Relaxed structures from a DFT study of Cl on As's site in InAl3As4 (P-43m)

They can include metastable forms and reference structures, such as a clean host or a free molecule. Learned potentials proposed many of the starting structures, and made any amorphous part.

A periodic cell (Al36As47ClIn12, charge -2), relaxed in r2SCAN:
96
Lattice="5.7807 11.5614 5.7807 5.7807 5.7807 -11.5614 -5.7807 11.5614 -5.7807" pbc="T T T"
Cl 2.194 18.509 -14.996
Al -0.039 14.553 -14.514
Al 2.87 23.021 -14.454
Al 3.303 16.994 -14.013
As 4.271 13.067 -13.063
As 4.239 24.633 -13.089
As 1.521 15.722 -12.943
As 4.494 18.796 -12.837
In 5.782 11.574 -11.554
In 0.017 17.367 -11.577
Al 2.864 20.208 -11.609
In 5.764 23.168 -11.566
Al 2.913 14.381 -11.475
In 5.962 17.286 -11.372
In 6.072 7.025 -11.253
As 4.128 10.203 -10.081
As -1.505 15.861 -10.073
As 4.233 21.64 -10.095
As 7.263 24.686 -10.064
As 1.452 13.091 -10.014
As 7.307 13.058 -10.024
As 4.304 15.809 -9.994
As 1.517 18.848 -10.04
As 7.372 18.903 -9.954
Al 5.494 8.485 -8.971
Al -0.012 14.495 -8.659
Al 5.742 20.275 -8.685
Al 2.882 23.153 -8.674
Al 8.633 23.165 -8.695
Al 2.823 11.631 -8.624
Al 5.819 14.44 -8.605
Al 2.891 17.336 -8.642
Al 8.724 17.355 -8.594
Al 0.017 20.24 -8.649
As 7.18 9.887 -7.438
As 4.206 7.277 -7.25
As 1.48 10.077 -7.268
As -1.479 13.055 -7.346
As 4.263 18.87 -7.285
As 10.022 18.963 -7.316
As 1.504 21.65 -7.271
As 7.209 21.695 -7.305
As 4.249 24.705 -7.317
As 4.288 13.066 -7.243
As 1.497 15.851 -7.242
As 7.316 15.852 -7.23
Al -3.193 14.246 -6.035
In -0.014 5.849 -5.837
Al 2.891 8.709 -5.775
In 5.858 11.498 -5.84
In -0.023 11.592 -5.754
Al 2.905 14.464 -5.752
In 5.8 17.385 -5.768
Al 2.855 20.224 -5.764
Al 8.616 20.31 -5.826
In 5.713 23.186 -5.78
Al 8.8 14.546 -5.707
In -0.078 17.271 -5.693
As -1.67 15.658 -4.359
As 10.271 16.085 -4.414
As 1.527 7.312 -4.309
As -1.414 9.968 -4.255
As 4.307 10.072 -4.27
As 1.513 13.074 -4.254
As 7.31 13.09 -4.315
As 4.28 15.874 -4.264
As 7.31 18.883 -4.265
As 4.233 21.634 -4.283
As 1.449 18.863 -4.239
Al 2.917 5.843 -2.94
Al 0.06 8.617 -2.866
Al 2.908 11.56 -2.878
Al -0.055 14.425 -2.898
Al 5.783 14.446 -2.907
Al 8.728 17.3 -2.939
Al 2.873 17.373 -2.881
Al 5.77 20.261 -2.912
Al 0.059 20.322 -2.751
Al 2.831 23.077 -2.824
As 1.476 4.404 -1.628
As 4.303 7.283 -1.484
As 1.553 10.032 -1.474
As 4.265 13.088 -1.501
As 1.459 15.854 -1.532
As 7.266 15.86 -1.536
As 4.231 18.927 -1.52
As 1.354 21.862 -1.284
Al 2.937 8.658 0.044
In 5.779 11.597 0.032
Al 2.866 14.492 -0.018
Al 8.635 14.48 0
Al 2.809 20.332 -0.029
As 4.246 15.92 1.441
As 7.285 13.1 1.54
As 4.303 10.067 1.556
Al 5.726 14.532 2.844

A periodic cell (Al36As47ClIn12, charge -1, atomic moments summing to 0.4 μB), relaxed in r2SCAN:
96
Lattice="5.7807 11.5614 5.7807 5.7807 5.7807 -11.5614 -5.7807 11.5614 -5.7807" pbc="T T T"
As 1.488 15.754 -13.075
In 0.038 11.514 -11.55
Al 2.885 14.447 -11.555
In 0.049 17.331 -11.603
Al 2.918 20.175 -11.606
As 4.155 10.187 -10.08
As -1.499 15.855 -10.094
As 4.297 15.853 -10.093
As 1.522 18.838 -10.065
As 4.291 21.57 -10.078
As 1.447 13.112 -10.042
Al 2.804 11.634 -8.653
Al -0.05 14.469 -8.653
Al 5.794 14.489 -8.678
Al 2.903 17.319 -8.684
Al 0.016 20.231 -8.687
Al 5.815 20.201 -8.678
Al 2.893 23.066 -8.681
Al 5.622 9.006 -8.551
Al 5.73 25.943 -8.639
As 4.328 7.296 -7.348
As 1.477 10.072 -7.29
As 4.266 13.101 -7.298
As 1.5 15.831 -7.292
As 7.318 15.843 -7.279
As 4.28 18.836 -7.294
As 1.507 21.595 -7.275
As 7.325 21.572 -7.279
As 4.26 24.541 -7.262
As 7.304 10.136 -7.213
As -1.563 13.076 -7.239
Al -2.765 14.785 -5.944
Al 2.914 8.689 -5.836
Al 2.881 14.449 -5.773
Al 8.687 14.453 -5.765
In 5.796 17.338 -5.781
In 0.055 17.409 -5.808
Al 2.918 20.225 -5.772
Al 8.751 20.159 -5.809
Al 2.897 25.975 -5.776
In 0.018 5.733 -5.75
In -0.035 11.547 -5.745
In 5.759 11.628 -5.734
In -5.23 11.433 -5.239
As 1.526 7.331 -4.339
As -1.506 9.968 -4.302
As 4.276 10.051 -4.287
As 1.501 13.056 -4.269
As 4.292 15.815 -4.282
As 10.063 15.791 -4.263
As -1.425 15.916 -4.266
As 7.318 18.837 -4.278
As 1.543 18.852 -4.259
As 4.297 21.606 -4.257
As 7.309 13.072 -4.245
Al -3.186 11.424 -3.197
Al 2.916 5.853 -2.983
Al 0.014 8.666 -2.901
Al 2.883 11.539 -2.885
Al -0.04 14.391 -2.87
Al 5.795 14.445 -2.87
Al 2.888 17.286 -2.893
Al 8.696 17.305 -2.915
Al 0.022 20.232 -2.881
Al 5.792 20.194 -2.892
Al 2.872 23.085 -2.873
As -1.683 12.969 -1.687
As 1.489 4.406 -1.631
As -1.52 7.302 -1.527
As 4.271 7.321 -1.522
As 1.479 10.072 -1.489
As 4.274 13.055 -1.507
As 1.49 15.787 -1.5
As 7.313 15.824 -1.492
As 4.309 18.761 -1.526
As -1.494 18.854 -1.5
As 1.524 21.573 -1.508
In -0.054 11.665 -0.06
Al 2.926 20.16 -0.059
In -0.007 5.825 -0.013
Al 2.892 8.707 0.009
In 5.789 11.557 0.009
Al 2.889 14.42 0.027
In 0.008 17.325 0
Cl 1.296 2.66 1.292
As 1.513 7.305 1.506
As 4.291 10.063 1.531
As 7.292 13.057 1.531
As 4.289 15.79 1.537
As 1.511 18.834 1.506
As 1.559 13.018 1.552
Al 2.901 5.812 2.894
Al 2.894 17.318 2.888
Al 3.02 11.605 3.013
Al 5.76 14.378 2.964
As 4.527 12.91 4.52

A periodic cell (Al36As47ClIn12, charge +1, atomic moments summing to 0.4 μB), relaxed in r2SCAN:
96
Lattice="5.7807 11.5614 5.7807 5.7807 5.7807 -11.5614 -5.7807 11.5614 -5.7807" pbc="T T T"
As 1.473 15.768 -13.012
In 0.006 11.552 -11.56
In 0.014 17.355 -11.558
Al 2.884 20.2 -11.585
Al 2.891 14.435 -11.518
As 4.21 10.151 -10.1
As -1.509 15.844 -10.076
As 4.282 15.855 -10.06
As 1.506 18.857 -10.054
As 4.272 21.595 -10.085
As 1.462 13.081 -10.03
Al 2.875 5.799 -8.668
Al -2.886 11.579 -8.689
Al 2.84 11.6 -8.656
Al -0.026 14.477 -8.656
Al 5.784 14.48 -8.665
Al 2.885 17.34 -8.674
Al 5.779 20.222 -8.683
Al 2.887 23.09 -8.682
Al 5.65 8.918 -8.603
Al 5.781 25.963 -8.646
As 4.315 7.306 -7.33
As 1.487 10.063 -7.292
As 7.298 10.101 -7.272
As 4.26 13.092 -7.303
As 1.493 15.85 -7.28
As 7.292 15.859 -7.276
As 4.262 18.856 -7.296
As 1.498 21.616 -7.283
As 7.284 21.607 -7.293
As 4.26 24.595 -7.292
As -1.55 13.087 -7.249
Al -2.822 14.698 -5.911
Al 2.906 8.697 -5.808
In 0.004 11.575 -5.77
In 5.766 11.613 -5.77
Al 2.887 14.463 -5.783
Al 8.663 14.457 -5.782
In 0.013 17.393 -5.798
In 5.77 17.358 -5.784
Al 2.891 20.237 -5.78
Al 8.662 20.225 -5.78
Al 2.894 26.007 -5.794
Cl -4.454 13.67 -4.461
As 1.533 7.3 -4.321
As -1.447 9.987 -4.31
As 4.285 10.069 -4.291
As 1.51 13.076 -4.277
As 7.3 13.074 -4.261
As 4.28 15.836 -4.285
As -1.489 15.883 -4.266
As 1.52 18.855 -4.262
As 7.283 18.857 -4.272
As 4.275 21.623 -4.271
As 10.043 15.812 -4.217
Al 2.908 5.819 -2.943
Al 0.045 8.653 -2.892
Al 5.78 8.683 -2.895
Al -2.916 11.332 -2.919
Al 2.89 11.558 -2.899
Al -0.022 14.419 -2.899
Al 5.782 14.457 -2.891
Al 2.881 17.309 -2.895
Al -0.001 20.238 -2.899
Al 5.769 20.228 -2.889
As 1.465 4.369 -1.575
As -1.605 13.022 -1.607
As -1.526 7.317 -1.528
As 4.261 7.311 -1.523
As 1.504 10.074 -1.502
As 4.265 13.075 -1.521
As 1.479 15.813 -1.512
As 7.293 15.841 -1.507
As 4.271 18.816 -1.523
As -1.501 18.871 -1.502
As 1.567 21.592 -1.52
In -0.007 5.856 -0.011
Al 2.897 8.698 0.001
In -0.035 11.588 -0.037
In 5.779 11.578 -0.014
Al 2.88 14.441 -0.003
In -0.006 17.335 -0.009
In 5.782 17.333 0.004
Al 2.916 20.182 0.001
In -0.001 22.958 -0.003
As 1.51 7.322 1.508
As 4.287 10.076 1.506
As 1.505 13.056 1.503
As 7.291 13.077 1.501
As 4.27 15.827 1.501
As 1.505 18.832 1.505
Al 2.89 5.827 2.888
Al 2.912 11.571 2.909
Al 5.781 14.444 2.88
Al 2.892 17.328 2.891
As 4.332 13.061 4.332

A periodic cell (Al36As47ClIn12), relaxed in r2SCAN:
96
Lattice="5.7807 11.5614 5.7807 5.7807 5.7807 -11.5614 -5.7807 11.5614 -5.7807" pbc="T T T"
As 4.267 13.04 -13.072
As 1.509 15.891 -13.119
As 4.226 24.617 -13.074
Al 2.904 14.471 -11.599
In -0.019 17.368 -11.577
Al 2.827 20.22 -11.624
In 5.769 11.548 -11.533
In 5.747 23.144 -11.55
In 5.536 6.353 -10.97
As 4.156 10.093 -10.105
As 1.518 13.096 -10.103
As -1.512 15.828 -10.079
As 4.272 15.838 -10.062
As 1.499 18.848 -10.061
As 4.207 21.615 -10.104
As 7.28 13.058 -10.042
As 7.287 18.866 -10.009
As 7.261 24.65 -10.046
Al 5.496 8.392 -8.949
Al 8.629 11.504 -8.677
Al 2.848 11.583 -8.678
Al 5.765 14.443 -8.667
Al 0.055 14.489 -8.731
Al 2.894 17.348 -8.672
Al 5.712 20.246 -8.693
Al 2.851 23.118 -8.685
Al 8.619 23.119 -8.663
Al 5.742 26.033 -8.685
Al 8.661 17.332 -8.639
As 7.182 9.834 -7.515
As -1.397 13.044 -7.396
As 4.145 7.232 -7.258
As 1.507 10.041 -7.29
As 4.263 13.05 -7.295
As 7.255 15.833 -7.277
As 1.512 15.861 -7.273
As 4.235 18.872 -7.274
As 9.998 18.87 -7.271
As 1.482 21.621 -7.274
As 7.167 21.662 -7.299
As 4.223 24.653 -7.302
In 5.797 11.438 -5.911
Al -2.554 14.572 -5.93
In 0.032 11.554 -5.788
Al 8.633 14.432 -5.777
Al 2.899 14.453 -5.782
In 0.079 17.447 -5.753
In 5.755 17.355 -5.78
Al 8.566 20.271 -5.839
In 5.699 23.165 -5.75
Al 2.853 8.65 -5.747
Al 2.874 20.265 -5.744
Cl -3.236 12.891 -4.444
As 1.522 7.209 -4.25
As -1.384 9.939 -4.299
As 4.278 10.044 -4.296
As 7.226 13.003 -4.331
As 1.528 13.057 -4.272
As 9.983 15.826 -4.259
As -1.401 15.901 -4.261
As 4.249 15.852 -4.267
As 7.263 18.845 -4.267
As 1.504 18.948 -4.171
As 4.227 21.648 -4.216
Al 2.903 5.726 -2.856
Al 0.059 8.582 -2.86
Al 5.773 8.669 -2.891
Al 2.896 11.532 -2.887
Al 5.728 14.398 -2.917
Al 0.056 14.452 -2.876
Al 2.88 17.363 -2.862
Al 5.756 20.234 -2.883
Al -2.561 11.4 -2.778
Al 8.561 17.258 -2.847
Al 2.791 23.096 -2.79
Al 0.002 20.355 -2.73
As 4.273 7.281 -1.502
As 1.524 10.026 -1.488
As 4.236 13.054 -1.491
As 7.167 15.788 -1.476
As 1.506 15.857 -1.47
As 4.224 18.901 -1.48
As 1.511 4.216 -1.434
As -1.423 13.078 -1.447
As 1.312 21.882 -1.213
Al 2.911 8.657 0.032
In 5.764 11.569 0.021
Al 8.619 14.443 0.008
Al 2.88 14.454 0.03
In 5.708 17.357 0.018
Al 2.797 20.311 -0.005
In 0.063 11.545 0.052
As 4.277 10.06 1.54
As 7.267 13.063 1.543
As 4.255 15.836 1.548
Al 5.755 14.428 2.926

A periodic cell (Al18As23ClIn6, charge -2), relaxed in r2SCAN with forces of up to 0.11 eV/Å left:
48
Lattice="-5.7807 -5.7807 5.7807 -5.7807 5.7807 5.7807 -5.7807 0 -11.5614" pbc="T T T"
As -7.093 -1.281 -10.181
As -9.952 -1.672 -7.225
As -7.538 1.464 -7.094
In -11.073 -5.266 -5.914
In -11.463 -0.071 -5.857
In -5.866 -0.136 -5.825
Al -8.825 2.899 -5.673
Al -8.717 -3.725 -5.445
As -7.423 -1.661 -4.308
As -4.338 1.411 -4.303
As -10.157 1.487 -4.206
Cl -10.717 -4.388 -3.12
Al -5.807 -2.824 -2.85
Al -8.689 -0.037 -2.935
Al -2.871 -0.006 -2.914
Al -5.786 2.822 -2.905
Al -11.574 3.01 -2.89
Al -11.938 -2.682 -2.493
As -13.037 1.496 -1.582
As -9.944 4.385 -1.628
As -7.26 -4.233 -1.46
As -4.23 -1.494 -1.494
As -7.318 1.471 -1.516
As -10.069 -1.466 -1.442
Al -8.712 2.928 -0.061
Al -8.72 -2.925 0.026
In -5.789 -0.012 -0.022
In -11.571 0.058 0.011
As -13.011 -1.579 1.474
As -7.323 -1.484 1.492
As -4.292 1.474 1.501
As -10.079 1.565 1.526
As -7.271 4.261 1.479
Al -14.192 0.36 2.47
Al -5.79 -2.833 2.898
Al -2.904 -0.077 2.885
Al -8.69 0.025 2.892
Al -5.784 2.872 2.885
As -7.305 -4.264 4.218
As -4.289 4.261 4.239
As -10.074 -1.522 4.262
As -7.272 1.488 4.3
Al -8.681 -2.935 5.757
In -11.533 0.021 5.784
Al -8.557 2.98 5.831
As -7.293 -1.511 7.238
As -10.03 1.561 7.281
Al -8.663 -0.01 8.633

A periodic cell (Al18As23ClIn6, charge -1, atomic moments summing to 0.3 μB), relaxed in r2SCAN with forces of up to 0.18 eV/Å left:
48
Lattice="-5.7807 -5.7807 5.7807 -5.7807 5.7807 5.7807 -5.7807 0 -11.5614" pbc="T T T"
As -7.189 1.45 -7.367
Al -8.13 -2.263 -6.404
Al -8.626 2.79 -5.878
In -5.707 -0.039 -5.774
In -10.969 5.579 -5.187
Cl -10.323 -3.251 -4.448
As -7.282 -1.459 -4.252
As -10.073 1.501 -4.298
Al -5.857 -2.938 -2.899
Al -8.697 0.018 -2.889
Al -5.75 2.794 -2.883
Al -11.72 -2.621 -2.844
Al -2.793 -0.021 -2.776
Al -11.679 2.803 -2.843
As -7.494 -4.405 -1.705
As -4.311 -1.558 -1.523
As -10.078 -1.456 -1.464
As -13.168 1.372 -1.506
As -7.273 1.449 -1.464
As -10.097 4.118 -1.47
Al -8.703 -2.961 -0.059
In -5.764 -0.067 0.042
Al -8.673 2.825 0.034
In -11.623 -0.026 0.055
As -9.971 -4.335 1.546
As -13.033 -1.67 1.473
As -7.331 -1.587 1.48
As -10.098 1.469 1.529
As -4.264 1.502 1.483
As -7.302 4.249 1.506
Al -14.719 -0.289 2.622
Al -2.86 -0.037 2.823
Al -5.874 -2.984 2.921
Al -8.705 -0.065 2.866
Al -5.8 2.855 2.876
As -4.381 -1.432 4.129
As -7.324 1.462 4.234
As -10.06 -1.568 4.264
As -4.302 4.203 4.28
As -7.078 -4.459 4.511
Al -8.629 -2.959 5.741
In -11.672 -0.041 5.665
Al -8.701 2.849 5.748
In -5.801 -0.004 5.77
As -7.432 -1.401 7.248
As -10.182 1.486 7.213
As -7.294 4.202 7.248
Al -8.852 -0.014 8.638

A periodic cell (Al18As23ClIn6, charge +2), relaxed in HSE06:
48
Lattice="-5.7807 -5.7807 5.7807 -5.7807 5.7807 5.7807 -5.7807 0 -11.5614" pbc="T T T"
As -7.298 -1.509 -10.008
As -7.276 1.484 -7.289
Al -8.585 -2.768 -5.884
In -5.778 0.006 -5.75
Al -8.671 2.869 -5.77
Cl -10.099 -4.133 -4.332
As -7.291 -1.517 -4.251
As -10.057 1.497 -4.278
Al -8.664 0.024 -2.893
Al -2.892 -0.009 -2.893
Al -11.551 2.87 -2.896
Al -5.766 2.875 -2.872
Al -11.671 -2.763 -2.804
As -7.277 -4.244 -1.506
As -15.781 -1.51 -1.518
As -10.021 -1.519 -1.523
As -4.272 -1.507 -1.511
As -13.067 1.488 -1.496
As -7.281 1.505 -1.502
As -10.089 4.258 -1.48
Al -8.682 -2.906 0.026
In -11.517 0.009 -0.01
In -5.783 -0.012 -0.01
Al -8.647 2.88 0.014
As -10.056 -4.284 1.521
As -13.026 -1.524 1.463
As -7.29 -1.506 1.495
As -10.03 1.493 1.501
As -4.296 1.504 1.501
As -7.28 4.285 1.506
Al -5.779 -2.889 2.853
Al -8.659 -0.008 2.893
Al -2.918 0.024 2.884
Al -11.523 2.877 2.871
Al -5.786 2.892 2.882
Al -14.229 -0.215 3.1
As -7.306 -4.223 4.26
As -10.054 -1.503 4.27
As -4.309 -1.492 4.263
As -7.289 1.518 4.266
In -5.963 5.612 5.594
Al -8.71 -2.888 5.792
In -11.549 -0.012 5.78
In -5.788 0.033 5.767
Al -8.673 2.891 5.767
As -7.297 -1.484 7.252
As -10.058 1.515 7.267
Al -8.676 0.028 8.644

A periodic cell (Al18As23ClIn6, charge +1, net moment 1 μB), relaxed in HSE06:
48
Lattice="-5.7807 -5.7807 5.7807 -5.7807 5.7807 5.7807 -5.7807 0 -11.5614" pbc="T T T"
As -7.215 1.485 -7.319
Al -8.593 -2.66 -5.903
In -5.713 0 -5.767
Al -8.617 2.846 -5.784
Cl -10.227 -3.709 -4.459
As -7.262 -1.47 -4.256
As -10.053 1.511 -4.276
As -13.089 4.231 -4.22
Al -8.661 0.034 -2.885
Al -2.841 -0.03 -2.85
Al -11.57 2.848 -2.852
Al -5.726 2.833 -2.867
Al -11.679 -2.664 -2.809
As -7.373 -4.338 -1.602
As -15.761 -1.546 -1.522
As -10.022 -1.481 -1.487
As -4.283 -1.528 -1.511
As -13.114 1.493 -1.453
As -7.266 1.492 -1.483
As -10.066 4.179 -1.445
Al -8.66 -2.941 -0.011
In -11.557 -0.001 0.032
In -5.773 -0.032 0.008
Al -8.647 2.844 0.048
As -9.992 -4.312 1.536
As -12.987 -1.603 1.491
As -7.294 -1.535 1.496
As -10.049 1.477 1.533
As -4.284 1.516 1.49
As -7.266 4.272 1.509
Al -5.794 -2.909 2.881
Al -14.468 -0.237 2.861
Al -8.667 -0.032 2.896
Al -2.885 0.048 2.851
Al -11.572 2.85 2.89
Al -5.781 2.888 2.889
As -4.305 -1.432 4.205
As -7.22 -4.303 4.347
As -10.039 -1.526 4.284
As -7.292 1.506 4.261
In -11.599 -0.011 5.724
Al -8.667 -2.901 5.788
In -5.78 0.037 5.77
Al -8.684 2.875 5.767
In -5.783 5.59 5.772
As -7.341 -1.423 7.263
As -10.105 1.505 7.251
Al -8.723 0.055 8.656

A periodic cell (Al18As23ClIn6), relaxed in HSE06:
48
Lattice="-5.7807 -5.7807 5.7807 -5.7807 5.7807 5.7807 -5.7807 0 -11.5614" pbc="T T T"
As -7.164 1.458 -7.367
Al -8.567 -2.549 -5.948
Al -8.606 2.814 -5.866
In -5.636 0.015 -5.779
In -10.98 5.513 -5.209
Cl -10.241 -3.258 -4.476
As -7.228 -1.408 -4.27
As -10.063 1.53 -4.285
Al -5.842 -2.934 -2.882
Al -8.672 0.052 -2.885
Al -5.715 2.816 -2.872
Al -11.722 -2.556 -2.781
Al -11.659 2.816 -2.845
Al -2.741 0.004 -2.75
As -7.502 -4.399 -1.723
As -4.285 -1.533 -1.532
As -7.255 1.483 -1.47
As -10.081 4.124 -1.47
As -10.039 -1.431 -1.442
As -13.194 1.467 -1.43
Al -8.654 -2.956 -0.042
In -5.753 -0.052 0.024
Al -8.658 2.836 0.049
In -11.612 0.01 0.074
As -13.012 -1.659 1.487
As -7.29 -1.565 1.496
As -4.257 1.534 1.459
As -7.285 4.278 1.505
As -9.929 -4.323 1.566
As -10.075 1.486 1.55
Al -14.73 -0.294 2.601
Al -2.847 0.031 2.776
Al -5.845 -2.97 2.95
Al -8.684 -0.057 2.878
Al -5.791 2.872 2.869
As -4.308 -1.392 4.135
As -7.314 1.49 4.235
As -10.04 -1.541 4.291
As -4.27 4.207 4.26
As -7.007 -4.465 4.554
Al -8.586 -2.95 5.732
In -11.671 -0.005 5.658
In -5.784 0.035 5.754
Al -8.706 2.853 5.754
As -10.177 1.499 7.226
As -7.397 -1.374 7.254
As -7.302 4.205 7.264
Al -8.824 0.036 8.659

A periodic cell (Al18As23ClIn6, charge -1, net moment 1 μB), relaxed in HSE06 with forces of up to 0.12 eV/Å left:
48
Lattice="-5.7807 -5.7807 5.7807 -5.7807 5.7807 5.7807 -5.7807 0 -11.5614" pbc="T T T"
As -7.182 1.447 -7.377
Al -8.551 -2.554 -5.946
Al -8.612 2.82 -5.866
In -5.633 -0.001 -5.817
Cl -10.271 -3.144 -4.486
As -7.206 -1.418 -4.269
As -10.061 1.529 -4.281
Al -8.672 0.04 -2.894
Al -5.724 2.821 -2.895
Al -11.73 -2.556 -2.768
Al -2.756 0.016 -2.776
Al -11.654 2.827 -2.846
As -7.457 -4.384 -1.675
As -4.27 -1.531 -1.531
As -7.26 1.483 -1.487
As -10.048 4.13 -1.499
As -10.039 -1.425 -1.434
As -13.175 1.455 -1.416
Al -8.642 -2.945 -0.036
In -5.762 -0.058 0.001
Al -8.662 2.838 0.039
In -11.619 -0.011 0.107
In -16.792 -0.155 0.517
As -4.269 1.516 1.442
As -9.948 -4.324 1.537
As -13.053 -1.65 1.519
As -7.289 -1.549 1.505
As -7.283 4.276 1.498
As -10.066 1.484 1.554
Al -14.751 -0.162 2.587
Al -2.848 0.012 2.75
Al -8.687 -0.052 2.892
Al -11.603 2.837 2.925
Al -5.791 2.858 2.853
Al -5.841 -2.955 2.953
As -4.302 -1.381 4.145
As -7.317 1.493 4.245
As -10.054 -1.538 4.288
As -4.294 4.173 4.251
As -7.052 -4.443 4.516
Al -8.608 -2.951 5.72
In -11.641 0.024 5.686
In -5.79 0.033 5.766
Al -8.706 2.854 5.778
As -7.293 4.194 7.249
As -7.415 -1.375 7.261
As -10.148 1.506 7.271
Al -8.828 0.02 8.697

A periodic cell (Al18As23ClIn6, charge -2), relaxed in HSE06:
48
Lattice="-5.7807 -5.7807 5.7807 -5.7807 5.7807 5.7807 -5.7807 0 -11.5614" pbc="T T T"
As -7.056 -1.252 -10.196
As -7.373 1.507 -7.252
Al -8.989 -3.103 -6.049
In -5.878 -0.08 -5.793
Al -8.766 2.942 -5.811
In -11.29 -4.607 -5.496
As -7.449 -1.681 -4.389
As -10.058 1.502 -4.278
Cl -9.364 -4.609 -3.453
Al -11.868 -3.088 -3.218
Al -11.572 2.945 -2.977
Al -5.833 -2.914 -2.916
Al -8.722 -0.109 -2.945
Al -2.871 -0.03 -2.903
Al -5.754 2.799 -2.928
Al -14.521 0.042 -2.78
As -10.192 -1.675 -1.693
As -12.995 1.526 -1.552
As -4.279 -1.518 -1.519
As -7.31 1.437 -1.549
As -10.04 4.155 -1.404
As -15.985 -1.267 -1.276
Al -8.742 -2.924 -0.088
In -11.53 -0.063 -0.088
In -5.755 0.029 -0.003
Al -8.639 2.801 0.055
As -7.378 -1.457 1.407
As -10.062 -4.365 1.453
As -12.984 -1.6 1.477
As -10.085 1.452 1.507
As -4.273 1.582 1.496
As -7.229 4.247 1.525
Al -5.884 -2.799 2.832
Al -2.843 0.023 2.789
Al -8.681 0.016 2.903
Al -5.7 2.982 3.015
Al -14.025 -0.351 3.311
As -4.341 -1.377 4.13
As -7.343 -4.22 4.2
As -10.112 -1.49 4.239
As -7.298 1.554 4.276
As -12.861 1.464 4.488
Al -8.707 -2.845 5.71
In -5.807 0.028 5.773
Al -8.551 3.024 5.838
In -11.358 0.006 5.976
As -7.462 -1.366 7.239
As -9.969 1.659 7.389

A periodic cell (Al18As23ClIn6, charge +1, net moment 1 μB), relaxed in HSE06:
48
Lattice="-5.7807 -5.7807 5.7807 -5.7807 5.7807 5.7807 -5.7807 0 -11.5614" pbc="T T T"
As -7.274 1.485 -7.312
Al -8.564 -2.724 -5.876
In -5.746 0.039 -5.781
Al -8.703 2.88 -5.827
In -11.523 5.696 -5.755
As -7.251 -1.46 -4.272
As -10.065 1.511 -4.287
Cl -9.881 -3.851 -4.1
Al -8.675 0.031 -2.901
Al -2.878 -0.008 -2.877
Al -11.607 2.88 -2.927
Al -5.769 2.878 -2.886
Al -11.661 -2.722 -2.786
As -7.287 -4.271 -1.511
As -10.042 -1.467 -1.48
As -4.285 -1.514 -1.519
As -13.096 1.488 -1.497
As -7.288 1.508 -1.512
As -10.101 4.247 -1.51
Al -8.672 -2.89 0.015
In -11.555 0.034 0.015
In -5.785 -0.019 -0.02
Al -8.666 2.881 0
As -10.037 -4.272 1.51
As -13.054 -1.539 1.453
As -7.275 -1.517 1.501
As -10.048 1.505 1.511
As -4.288 1.483 1.479
As -7.301 4.279 1.491
Al -2.901 -0.014 2.848
Al -5.806 2.863 2.849
Al -5.804 -2.935 2.889
Al -8.665 -0.02 2.884
Al -11.547 2.887 2.875
Al -14.294 -0.182 3.034
As -4.294 4.226 4.214
As -7.258 -4.326 4.302
As -10.048 -1.517 4.271
As -4.309 -1.495 4.254
As -7.301 1.499 4.257
Al -8.671 -2.934 5.759
In -11.555 -0.029 5.778
In -5.79 0.024 5.76
Al -8.702 2.864 5.757
As -7.302 -1.486 7.243
As -10.077 1.484 7.275
As -7.339 4.232 7.266
Al -8.71 -0.018 8.659

A periodic cell (Al18As23ClIn6, charge +2), relaxed in DD-RSH-CAM:
48
Lattice="-5.7807 -5.7807 5.7807 -5.7807 5.7807 5.7807 -5.7807 0 -11.5614" pbc="T T T"
As -7.297 -1.507 -10.006
As -7.275 1.484 -7.29
Al -8.591 -2.774 -5.879
Al -8.67 2.868 -5.771
In -5.78 0.005 -5.749
Cl -10.1 -4.134 -4.333
As -10.056 1.498 -4.278
As -7.295 -1.521 -4.25
Al -8.665 0.023 -2.894
Al -2.89 -0.008 -2.892
Al -11.551 2.869 -2.895
Al -5.767 2.876 -2.873
Al -11.667 -2.769 -2.81
As -7.282 -4.242 -1.511
As -15.779 -1.509 -1.516
As -10.019 -1.524 -1.527
As -4.271 -1.508 -1.511
As -13.069 1.488 -1.494
As -7.282 1.506 -1.503
As -10.09 4.258 -1.482
Al -8.683 -2.906 0.026
In -11.516 0.007 -0.012
In -5.783 -0.012 -0.01
Al -8.648 2.881 0.013
As -10.056 -4.284 1.523
As -13.027 -1.523 1.461
As -7.291 -1.507 1.496
As -10.029 1.493 1.5
As -4.296 1.505 1.503
As -7.28 4.285 1.506
Al -5.779 -2.889 2.853
Al -8.659 -0.008 2.894
Al -2.919 0.024 2.886
Al -11.523 2.876 2.87
Al -5.785 2.894 2.884
Al -14.235 -0.211 3.093
As -7.305 -4.222 4.262
As -10.054 -1.504 4.269
As -4.309 -1.494 4.264
As -7.289 1.52 4.266
In -5.952 5.621 5.605
Al -8.709 -2.888 5.792
In -11.552 -0.01 5.778
In -5.788 0.033 5.767
Al -8.672 2.893 5.768
As -7.297 -1.485 7.252
As -10.057 1.515 7.267
Al -8.676 0.028 8.643

A periodic cell (Al18As23ClIn6, charge +1, net moment 1 μB), relaxed in DD-RSH-CAM:
48
Lattice="-5.7807 -5.7807 5.7807 -5.7807 5.7807 5.7807 -5.7807 0 -11.5614" pbc="T T T"
As -7.214 1.485 -7.322
Al -8.599 -2.664 -5.899
In -5.715 0 -5.766
Al -8.618 2.845 -5.787
In -11.552 5.599 -5.778
Cl -10.221 -3.716 -4.453
As -7.265 -1.473 -4.255
As -10.052 1.513 -4.276
As -13.088 4.232 -4.221
Al -8.662 0.034 -2.885
Al -11.573 2.847 -2.852
Al -5.728 2.834 -2.867
Al -11.675 -2.669 -2.815
Al -2.839 -0.028 -2.848
As -7.377 -4.334 -1.606
As -15.761 -1.544 -1.522
As -10.021 -1.485 -1.49
As -4.281 -1.529 -1.513
As -13.118 1.493 -1.451
As -7.266 1.493 -1.483
As -10.068 4.181 -1.449
Al -8.661 -2.941 -0.011
In -11.557 -0.001 0.029
In -5.772 -0.032 0.008
Al -8.647 2.846 0.046
As -9.991 -4.312 1.538
As -12.99 -1.602 1.49
As -7.295 -1.536 1.497
As -10.048 1.478 1.533
As -4.283 1.518 1.491
As -7.267 4.273 1.509
Al -5.794 -2.91 2.882
Al -14.467 -0.236 2.861
Al -8.667 -0.032 2.896
Al -2.885 0.047 2.852
Al -11.572 2.85 2.889
Al -5.781 2.889 2.89
As -4.304 -1.435 4.204
As -10.039 -1.527 4.283
As -7.292 1.507 4.261
As -7.217 -4.305 4.351
In -11.601 -0.01 5.721
Al -8.666 -2.902 5.787
In -5.78 0.036 5.771
Al -8.683 2.876 5.767
As -10.106 1.505 7.25
As -7.342 -1.424 7.264
Al -8.724 0.055 8.656
